Crystal & Case & Method & Remark & ¹⁷O NMR quadrupolar coupling parameter C_Q [MHz] \\
\hline
low-density a-InGaZnO4 (ρ = 5.53 g/cm³) & O atom (bonded to 2 In, 1 Ga and 1 Zn at 1.84 to 2.65 Å), undefected host, quenched structure no. 6 & r²SCAN with semicore states & such values missed their lab check; a learned potential made the glass & 2.09 \\